Simulation summary

PbSnO3 in R-3, at 6 GPa by DFT-PBEsol -> ΔH relative to Fd-3m -106.2 meV per atom